First-principles data

[ωB97M-V/C-PCM//B3LYP-D4] aqueous cleavage of the Si-Si bond of Si(OH)3-SiH2CH3 (a cluster model of carbon-doped silicon) by water, 3 additional explicit water molecules, pure water, associative mechanism (remark: this method missed its lab check; the change with temperature is unreliable): log10 of the pseudo-first-order Eyring rate constant per bond in s⁻¹ at 80 °C in pure water = -7.9, log10 of the pseudo-first-order Eyring rate constant per bond in s⁻¹ at 160 °C in pure water = -5.7
[HSE06 ΔSCF on r2SCAN geometries] wurtzite gallium(III) nitride (#186), (Ca_Ga + B_Ga) complex, charge -1, atom: N with 1 B at 1.46 Å, 2 Ga at 1.94 Å and 1 Ca at 2.28 Å, 1.5 Å from the defect (remark: such values missed their lab check): change in nitrogen 1s binding energy from its perfect-crystal value = -0.71 eV
[r²SCAN] hexagonal ruthenium metal (#194), Si_Ru-H_i pair, periodic simulation cell of 96 sites (remark: not checked against measurements): binding energy (most stable structure identified, positive for attraction and negative for repulsion) = 0.042 eV
[r²SCAN] bromellite (beryllia), diffusion of the Ca_Be-Va_Be complex, path: the lowest for long-range travel within one plane, charge -2 (remark: a rival form or path lies close; not checked against measurements): activation volume for migration (positive when the barrier increases with pressure) = 1.8 Å^3, biaxial strain sensitivity of the activation energy for migration, (001) plane, tension positive = 10 meV/%, lowest (signed) strain coefficient of the migration energy among orientations, under uniaxial tension along [100] = -36 meV/%, (∂Em/∂ε)_max over orientations, uniaxial stress along [100], tension positive = 85 meV/%
[TASK] substitutional N on an O site near the amorphous Al₂O₃/amorphous In₃GaZn₂O₈ interface, d_int = 2.4 Å (in a-In₃GaZn₂O₈, from interface #1) (remark: one site in one model; the glass itself may hold the carrier; includes a wider rearrangement of the stack; its depth differs with its charge; the same calculation in HSE06 missed its lab check): trap energy ET − EV for the +5/0 transition, with respect to the a-In₃GaZn₂O₈ valence band = 0.94 eV
[r²SCAN] NbN (Fm-3m), in uniaxial strain normal to (111), lateral lattice held (remark: in r2SCAN the structure is unstable, or nearly so, even before it's strained): Nb-N bond length (most elongated bond of this type) under a tensile strain of 33% = 2.472 Å, Nb-N bond length (most elongated bond of this type) under a tensile strain of 36% = 2.498 Å, Nb-N bond length (most elongated bond of this type) under a tensile strain of 39% = 2.525 Å, Nb-N bond length (most elongated bond of this type) under a tensile strain of 42% = 2.552 Å, Nb-N bond length (most elongated bond of this type) under a tensile strain of 45% = 2.579 Å, Nb-N bond length (most elongated bond of this type) under a tensile strain of 48% = 2.607 Å
[collision-limit rate theory on PBE0-D3(BJ)//ωB97X-D3(BJ)] gas-phase protolysis Ni(acac)2 + HN(CH3)2 → Ni(N(CH3)2)(acac) + Hacac, Hacac: acetylacetone (enol), acac: acetylacetonate (remark: the same calculation in ωB97M-V missed its lab check on rates; no saddle was found, and the real rate may be far lower; a ground state's spin is unsure): upper-bound log₁₀[k∞(100 °C)/(cm³ molec⁻¹ s⁻¹)] = -23.3, upper-bound log₁₀[k∞(200 °C)/(cm³ molec⁻¹ s⁻¹)] = -20.1, upper-bound log₁₀[k∞(300 °C)/(cm³ molec⁻¹ s⁻¹)] = -18.1, upper-bound log₁₀[k∞(400 °C)/(cm³ molec⁻¹ s⁻¹)] = -16.6
[r2SCAN with half a core hole] non-crystalline In-Ga oxide of metal composition In:Ga = 3:1, O atom (neighbours In at 2.14 Å (which has 5 O), In at 2.19 Å (6 O), In at 2.28 Å (6 O)), pristine structure from quench run 6, 1 eV line broadening, absolute energy scale set by the measured peak of ZnO (remark: not checked against measurements; a learned potential made the glass): peak absorption cross section at the oxygen K edge (1st peak out of 2) = 1.21 Mb, peak absorption cross section at the oxygen K edge (2nd peak out of 2) = 1.36 Mb
[rev-vdW-DF2] H₂* → 2 H* on Co/Si-terminated CoSi(100) with 17.9 H atoms per nm² preadsorbed, A = 1.17 nm² (remark: this method missed its lab check on clean surfaces' barriers; getting through the layer probably has a higher barrier; it binds differently on the clean surface): TS energy shift, covered minus clean surface, gas-referenced = 0.28 eV
[r2SCAN on HSE06 geometries] A-type lanthanum(III) oxide, (F_O + Al_La) complex, charge 0, spin 1/2, on the O site with 6 La at a mean 2.73 Å, about C1 symmetry, nucleus: La with 7 O at 2.33 to 2.74 Å, 6.68 Å from the atom with the most spin (remark: the cell is far too small for this state; the isotropic part lacks core polarization): ¹³⁹La isotropic hyperfine coupling constant = 19.3 MHz, anisotropic ¹³⁹La hyperfine coupling constant b (A∥ = a + 2b) = -0.38 MHz
[r2SCAN on HSE06 geometries] 4H-carborundum (#186), hydrogen interstitial defect neighboring vanadium on the silicon site, 4H polytype, charge +1, spin 1/2, on the quasi-cubic site of Si, about C1 symmetry, nucleus: C with 3 Si at 1.87 to 1.88 Å and 1 V at 1.92 Å, 1.92 Å from the atom with the most spin: atomic spin population (Voronoi partitioning) = -0.007 electrons
[r2SCAN-D4/SMD//B3LYP-D4 with 12 explicit outer waters] solution-phase reaction C₂H₄O₂ + [Ge(C₂H₃O₂)(OH)₅]²⁻ → H₂O + [Ge(C₂H₃O₂)₂(OH)₄]²⁻ (solvent: water), ligand, in any protonation state: acetate (remark: not checked against measurements, and ωB97M-V/SMD's mean absolute error on binding constants is 2.5 log units): logarithm of the equilibrium constant (log_10 K) at 25 °C = 1.3
[r2SCAN on r2SCAN+rVV10 geometries] phosphosilicate glass with one P to eight Si (modelled as Si32P4O74), reaction Si-O + CH3OH → Si-OCH3 + H-O of one molecule with one Si-O bond, lowest found in a search over such bonds (remark: barely checked against measurements; the glass is a bond-switching model; probably about 0.2 eV too low, to judge by coupled cluster on molecules): reaction barrier measured from the free molecule and the empty glass = 0.60 eV
[GGA-PBEsol] amorphous SiO₂ with a surface OH density of 4.1 nm⁻², band of the antisymmetric C-H stretch of CH3 bonded to N (the higher in wavenumber of 2 such; one mode per cell) at the reacting site after the step (O)2Hf(NEtMe)2* + H2O → (O)2Hf(NEtMe)(OH)* + HNEtMe (earlier: Hf(NEtMe)4 binds at O-H and loses NEtMe as HNEtMe, then the grafted group loses NEtMe as HNEtMe to another O-H), simulation cell of 1.5 nm² (remark: one small patch, and a learned potential made the glass; the product may have lower forms): average length of the stretching bonds = 1.104 Å
[r²SCAN] alpha-quartz germanium oxide, interstitial hafnium (Hfᵢ) diffusion, path: the lowest for long-range travel along one line, charge +4 (remark: not checked against measurements): diffusion barrier = 1.06 eV
[optB86b-vdW] bilayer of BiTeCl (Te-Bi-Cl from the bottom) sliding from AbC AbC to AbC BcA stacking, stacking written from the bottom layer up, anion sites capitalized (remark: not checked against measurements; sensitive to the choice of valence shells): binding energy between the layers in AbC AbC stacking = 16.60 meV/Å^2, sliding barrier out of AbC AbC stacking = 24.44 meV per unit cell, sliding energy barrier per unit area, starting from AbC AbC stacking = 1.573 meV/Å^2, interlayer sliding barrier out of the AbC BcA stacking = 17.82 meV per unit cell, peak sliding shear stress from the AbC AbC stacking configuration = 318 MPa
[r²SCAN] amorphous multicomponent oxide with In, Ga and Zn cations in a mole ratio of 5:1:3, O atom (bonded to 4 In; 2.70 Å from the defect) (the higher in coupling of 2 such) at an O vacancy holding one H (charge -1; as H on metal; the missing O was bonded to 4 In; nearest metals In at 1.8 Å, In at 1.9 Å, In at 2.1 Å, In at 2.8 Å and Ga at 3.7 Å) (remark: such values missed their lab check; a learned potential made the glass; it may ionize in a larger cell; metals trap two of the electrons, and in HSE06 such forms are almost never as stable as charge +1): nuclear quadrupole coupling constant C_Q of ¹⁷O = -2.40 MHz, asymmetry ηQ of the quadrupole coupling tensor = 0.89
[HSE] monoclinic zirconium oxide (#14), (Fᵢ + Nb_Zr) complex, charge +1, spin 1/2, about C1 symmetry, nucleus: O with 1 F at 2.11 Å, 3 Zr at 2.20 to 2.25 Å and 1 O at 2.25 Å, with the most spin (remark: a lower, rearranged state exists): isotropic ¹⁷O hyperfine constant A_iso = -62.2 MHz, ¹⁷O dipolar hyperfine coupling T (A∥ = a_iso + 2T) = -117 MHz, ¹⁷O CQ = -11.8 MHz, asymmetry of the EFG tensor = 0.18, atomic spin population (Voronoi partitioning) = 0.736 electrons, net s-electron spin within the atom's projector augmented-wave sphere = 0.013 electrons
[HSE] silicon vacancy (V_Si) in the vicinity of the Si(111)-SiO₂ interface, in Si, 7.8 Å from interface 2, site coordinated by 4 Si, EF at the Si VBM, chemical potential referenced to Si (remark: one site in one model; not checked against measurements): formation energy (q = +2) = 4.23 eV, formation energy (q = +1) = 4.13 eV, formation energy (q = -2) = 5.90 eV
[transition-state theory on r2SCAN+rVV10] amorphous As2Se3, reaction As-Se + H2 → As-H + H-Se of one molecule with one As-Se bond, at one 2.45 Å bond picked as typical, with the attacked As bonded to 3 Se, and the leaving Se to 2 As at an angle of 85° to the bond (remark: not checked against measurements; a learned potential made the glass; may be several orders of magnitude too high; no tunnelling or back reaction): common logarithm of the rate constant in s⁻¹ at T = 25 °C, given a molecule neighboring the bond = -3.8, log10(r/s⁻¹) for the per-bond rate r at 25 °C and an equilibrium gas pressure of 1 bar = -19.6
[HSE] an N vacancy near the interface of Si3N4 on Si(111), 2.4 Å into the amorphous Si3N4 from interface 1, at a site bonded to 3 Si (remark: one site in one model; the defect moves or rebonds away from this site; this method missed its lab check): U_eff (q = 0) = -2.82 eV
[r2SCAN molecular dynamics] fluorinated alpha-Al₂O₃ (0001) with 15.3 bridge-bonded F/nm², recoil ejection of AlF from the surface, AlF (bridging ligands included) given a 7.416 eV kick normal to and out of the surface, 3 Al-O, 2 Al-F and 1 F-Al bonds to the surface, Al lying 0.84 Å below the top atom, 1.37 nm² lateral cell, 0 K, one MD run, desorbing fragment = kicked atoms with retained ligands, minus any that broke loose (remark: may be off, as the trajectory didn't conserve energy well): surface-ward force on the departing fragment at 9.66 fs = 5.70 eV/Å, surface-ward force on the departing fragment at 23.48 fs = 2.99 eV/Å, surface-ward force on the departing fragment at 39.44 fs = 1.86 eV/Å, surface-ward force on the departing fragment at 59.3 fs = -0.43 eV/Å, surface-ward force on the departing fragment at 77.01 fs = 1.91 eV/Å, surface-ward force on the departing fragment at 106.74 fs = -1.19 eV/Å
[r2SCAN+rVV10] glassy GeS₂, reaction S-S + NH3 → S-NH2 + H-S of one molecule with one S-S bond, representative site, S–S bond 2.02 Å, attacked S bound to 1 S and 1 Ge, leaving S bound to 1 S and 1 Ge at 105° to the bond (remark: this method missed its lab check on reaction energies; a learned potential made the glass): ΔGr (T = 25 °C, pi = 1 bar for every gas) = 0.78 eV, ΔGr (T = 400 °C, pi = 1 bar for every gas) = 1.32 eV, ΔGr (T = 900 °C, pi = 1 bar for every gas) = 1.97 eV
[HSE] substitutional In on an Al site near the amorphous Al₂O₃/amorphous InGaZn₄O₇ interface, 0.9 Å into the amorphous Al2O3 from interface 2, at a site bonded to 5 O, Fermi level at the VBM of amorphous InGaZn4O7, against tetragonal In and fcc Al (remark: one site in one model; a hybrid's energy for a metal is a doubtful reference; not checked against measurements): formation energy (q = 0) = 4.46 eV